DFT results

We ran GW (G0W0 from r²SCAN) on InPS$_{2}$Se$_{2}$ (P1, no. 1) and found that its computed band gap is 3.1 eV.